Calculated properties

Task: estimate the r2SCAN result for WMoGa (#107) (at the lattice parameters of TaMoGa).
Answer: calculated band gap 0.0 eV

Task: estimate the r2SCAN result for ordered Sc$_{0.5}$In$_{0.5}$N (#141).
Answer: calculated band gap 1.9 eV

Q: What does LDA give for CaZr$_{2}$TeO$_{8}$ (#65)?
A: The calculated band gap is 2.2 eV.

Q: What does HSE06 give for Ca$_{2}$LaTaO$_{6}$ (#12) (applied [100]–[010] shear of +1.12%)?
A: The calculated band gap is 4.7 eV.